amorphous SiO2 with 4.1 OH per nm², reaction O-H* + GeCl4 → O-GeCl3* + HCl, 1.45 nm² cell by HSE06-D3(BJ)//r²SCAN+rVV10 (remark: r2SCAN+rVV10 missed its lab check on barriers; a higher saddle may lie on the way; one patch of a glass that a learned potential made; the adsorbed and transition states count from slightly different forms of the surface; the slab has a lower form) => activation barrier from the adsorbed state 1.19 eV
Cl-covered Si(001)-2×1, strained by −1.5% in its plane, reaction SiCl2(g) + Cl* → SiCl3* (insertion in a surface bond) at a surface Si atom, slab model with a 2.29 nm² lateral cell by r²SCAN+rVV10 (remark: not checked against measurements) => activation energy from the adsorbed state 0.35 eV, transition-state energy relative to the separated reactants 0.07 eV, reverse barrier height E_b,rev 1.63 eV, overall kinetic barrier (largest cumulative energy climb between any state and a later one) 0.35 eV